Calculated properties

ordered LaAs$_{0.75}$P$_{0.25}$ in #221 | PBEsol | bulk modulus: 73 GPa
Be2SeS in P-4m2 | PBEsol | bulk modulus: 87 GPa
tetragonal SiS$_2$ in #122 | PBEsol | bulk modulus: 27 GPa
Zn$_3$BeSe$_4$ in #215 | PBEsol | bulk modulus: 69 GPa
SnGaCaH in #156 | PET-OMAD-S (machine-learned potential) | bulk modulus: 45 GPa
ordered In$_{0.75}$Ga$_{0.25}$Sb in #215 | LDA | bulk modulus: 50 GPa
AlAg$_2$Mg in #225 | PBEsol | bulk modulus: 94 GPa
LuVS4 in I41/amd | PBEsol | bulk modulus: 65 GPa